CsCNS [Pnma], (100) surface, 15.9 Å film by HSE06@PBE → theoretical smallest direct gap 5.206 eV